Calculated properties

Task: estimate the DFT-HSE06 result for Pd3Te10Zr2 [P-1].
Answer: density of states within about 0.4 eV of the Fermi level 0.357 states/eV per atom

Q: What does r2SCAN+SOC give for P incorporated on the Bi sublattice (P_Bi) in BiO2Sc2 [I4/mmm] (1 out of 5)?
A: The density of states within about 0.4 eV of the Fermi level is 0.131 states/eV per atom.

Q: What does HSEsol give for Ta incorporated on the Ti sublattice (Ta_Ti) (3-fold site) in C3SiTi8 [R-3m] (1 out of 16)?
A: The density of states within about 0.4 eV of the Fermi level is 0.446 states/eV per atom.

Task: estimate the WC result for Hf4N6TiZr [P3].
Answer: density of states within about 0.4 eV of the Fermi level 0.277 states/eV per atom

Q: What does DFT-r2SCAN give for Ag6AuIn [P4/mmm]?
A: The density of states within about 0.4 eV of the Fermi level is 0.275 states/eV per atom and the energy of mixing from Ag3In and Ag3Au in the Pm-3m structure is -2.181 meV/atom.

Q: What does rSCAN give for K incorporated on the La sublattice (K_La) in CaLaSe2 [P4/mmm] (x_K = 25%)?
A: The density of states within about 0.4 eV of the Fermi level is 0.289 states/eV per atom.

Task: estimate the AM05 result for Al3O2Sc9 [P-3m1].
Answer: density of states within about 0.4 eV of the Fermi level 0.842 states/eV per atom

Task: estimate the DFT (LDA) result for a neutral As-on-Sb antisite (site 1 of 3) in Ga5As2Sb3 [Cm] (30-atom cell).
Answer: density of states within about 0.4 eV of the Fermi level 0.046 states/eV per atom

Q: What does r2SCAN+SOC give for a neutral Ti-on-W antisite (Ti_W) (next to 8 W) in TiW3 [Fm-3m] (cell size N_atoms = 32)?
A: The density of states within about 0.4 eV of the Fermi level is 0.898 states/eV per atom.

Task: estimate the r2SCAN+rVV10 result for a neutral F monovacancy (V_F) (next to 1 In) in Ag2F8InNi [P2/m] (cell size N_atoms = 24).
Answer: density of states within about 0.4 eV of the Fermi level 0.250 states/eV per atom, spin polarisation near the Fermi level 20.78 %, net spin moment of the cell 3 μB and largest spin moment on one atom 1.669 μB

Task: estimate the HISS result for Ga2OSc6 [Fm-3m].
Answer: density of states within about 0.4 eV of the Fermi level 0.823 states/eV per atom

Task: estimate the DFT-PBEsol result for Au substituting for Zn (next to 2 Ag, 2 Ti and 8 Zn) in TiAgZn6 [P4/mmm] (1 in 24).
Answer: density of states within about 0.4 eV of the Fermi level 0.370 states/eV per atom

Q: What does v2-sregTM give for Sb incorporated on the Ge sublattice (Sb_Ge) (4-fold site) in GeS [Amm2] (1 out of 12)?
A: The density of states within about 0.4 eV of the Fermi level is 0.155 states/eV per atom.

Task: estimate the DFT-PBEsol result for Zn incorporated on the Al sublattice (Zn_Al) (next to 3 Cu and 3 Pt) in Al6CuNiPt2 [P3m1] (1 out of 24).
Answer: density of states within about 0.4 eV of the Fermi level 0.209 states/eV per atom

Q: What does HISS give for Nb13Ti3 [Amm2] (remark: doubtful: the cell's symmetry or starting geometry may have kept it from a lower structure)?
A: The density of states within about 0.4 eV of the Fermi level is 1.110 states/eV per atom.

Task: estimate the HSEsol result for As substituting for V in WV2O6 [P42/mnm] (1 in 8).
Answer: density of states within about 0.4 eV of the Fermi level 0.001 states/eV per atom, net spin moment of the cell 14 μB and largest spin moment on one atom 1.656 μB

Q: What does SOGGA give for Rh substituting for Ta in θ-TaN [P-6m2] (1 in 18)?
A: The density of states within about 0.4 eV of the Fermi level is 0.112 states/eV per atom.

Task: estimate the DFT-PBEsol result for Ge2SiSr5 [I4/mcm] (remark: doubtful: it relaxed to a cell whose proportions differ from the given one's by over 8%).
Answer: density of states within about 0.4 eV of the Fermi level 0.513 states/eV per atom

Task: estimate the r2SCAN+rVV10 result for Co8Mg3Nb [P3m1].
Answer: density of states within about 0.4 eV of the Fermi level 0.847 states/eV per atom, spin polarisation near the Fermi level -49.04 % and largest spin moment on one atom 1.854 μB

Task: estimate the DFT-PBEsol result for Hf substituting for Ti in TiCr2 [Fd-3m] (1 in 8).
Answer: density of states within about 0.4 eV of the Fermi level 0.671 states/eV per atom

Task: estimate the MS-PBEl result for CuGeNi6 [P-6m2].
Answer: density of states within about 0.4 eV of the Fermi level 0.899 states/eV per atom, spin polarisation near the Fermi level -47.54 % and largest spin moment on one atom 0.453 μB

Q: What does DFT-PBEsol give for a neutral Ag vacancy (site 1 of 4) in Ag9Al2Sn [P4/mmm] (24-atom cell)?
A: The density of states within about 0.4 eV of the Fermi level is 0.323 states/eV per atom.

Q: What does HSE06+D3(BJ) give for 6R-S2Ta [R3m]?
A: The density of states within about 0.4 eV of the Fermi level is 0.402 states/eV per atom.

Q: What does DFT-HSE06 give for B4Ba2Pd5 [C2/m]?
A: The density of states within about 0.4 eV of the Fermi level is 0.212 states/eV per atom.